formula; case; functional; remark; result
gaseous TiCl(OEt); name: chloro(ethoxo)titanium; ωB97X-D3(BJ); -; "Ti–Cl separation 2.273 Å; Ti–O separation 1.801 Å; Cl–Ti–O interatomic angle 177 degrees"
gaseous TiCl3(NEt2)⁺; doublet, cation of: trichloro(diethylamido)titanium; ωB97X-D3(BJ); the ion is at best metastable; "distance from central Ti to ligand Cl 2.131 Å; Ti–N separation 2.023 Å; smallest chlorine–titanium–chlorine angle 113 degrees; largest Cl–Ti–Cl bond angle 114 degrees; smallest Cl–Ti–N bond angle 103 degrees; widest angle at titanium between Ti–Cl and Ti–N bonds 107 degrees"
gaseous TiCl(NMe2)⁻; doublet, anion of: chloro(dimethylamido)titanium; ωB97X-D3(BJ); a ground state's spin is unsure; "Ti–Cl separation 2.319 Å; Ti–N separation 1.958 Å; Cl–Ti–N interatomic angle 145 degrees"
the gas-phase insertion TiCl4 + SiCl2 → Ti(SiCl3)Cl3; -; ωB97X-D3(BJ); -; "Ti···Cl distance for the cleaved bond in the product 3.72 Å; MBO(Ti···Cl) for the cleaved bond in the product 0.05; Ti-Si distance in the product (new bond) 2.50 Å; Mayer's bond order for the new titanium-silicon bond in the reaction product 0.92; Si-Cl distance in the product (new bond) 2.03 Å; Mayer's bond order for the new silicon-chlorine bond in the reaction product 1.22"
gaseous TiCl⁻; triplet, anion of: titanium monochloride; ωB97X-D3(BJ); -; Ti–Cl separation 2.372 Å
gaseous TiCl3(StBu)⁻; doublet, anion of: (tert-butanethiolato)trichlorotitanium; ωB97X-D3(BJ); -; "distance from central Ti to ligand Cl 2.289 Å; Ti–S separation 2.308 Å; smallest chlorine–titanium–chlorine angle 108 degrees; largest Cl–Ti–Cl bond angle 115 degrees; smallest Cl–Ti–S bond angle 104 degrees; widest angle at titanium between Ti–Cl and Ti–S bonds 110 degrees"
gaseous TiCl(OH)2⁺; singlet, cation of: chlorodihydroxotitanium; ωB97X-D3(BJ); -; "Ti–Cl separation 2.127 Å; distance from central Ti to ligand O 1.710 Å; Cl–Ti–O interatomic angle 114 degrees; bond angle ∠(O–Ti–O) 116 degrees"
bimolecular gas-phase exchange TiCl4 + SiH2I2 → TiCl3I + SiH2ClI; -; ωB97X-D3(BJ); -; "distance between the Ti and Cl atoms of the reacting bond in the first reactant 2.16 Å; Mayer bond order (MBO) of the reactive Ti–Cl bond in the first reactant 1.20; Hirshfeld partial charge on the Ti atom of the first reactant 0.42 e; Si–I interatomic distance for the bond undergoing reaction in the second reactant 2.41 Å; second-reactant Mayer bond order for the Si–I bond that undergoes reaction 1.18; Hirshfeld partial charge on the Si atom of the second reactant 0.24 e"
gaseous TiCl(OMe)3; -; PBE0-D3(BJ); -; "Ti-Cl internuclear separation (center-ligand) 2.241 Å; Ti-O internuclear separation (center-ligand) 1.768 Å; intrinsic atomic orbital charge on the central Ti 1.43 e; net Bader charge on the Ti center 2.27 e"
gaseous TiCl(OMe)⁺; doublet, cation of: chloro(methoxo)titanium; ωB97X-D3(BJ); -; "Ti–Cl separation 2.164 Å; Ti–O separation 1.709 Å; Cl–Ti–O interatomic angle 130 degrees"
the transition state of the gas-phase protolysis TiCl4 + HI → TiCl3I + HCl; singlet path; ωB97X-D3(BJ); -; "r_Ti–Cl (breaking bond) 2.41 Å; Mayer bond order of the breaking Ti–Cl bond 0.71; r_H–I (breaking bond) 1.84 Å; Mayer bond order of the breaking H–I bond 0.51; bond-forming Ti···I distance 2.85 Å; Mayer bond order of the incipient Ti···I bond 0.66"
the reactant complex of the gas-phase abstraction TiCl4 + H → TiCl3 + HCl; doublet; ωB97X-D3(BJ); -; "r_Ti–Cl (bond cleaved in the reaction) 2.16 Å; Ti–Cl Mayer BO (bond cleaved in the reaction) 1.19; hydrogen–chlorine distance for the bond that the reaction forms 3.71 Å; H-Cl MBO (bond formed on reaction) 0.00"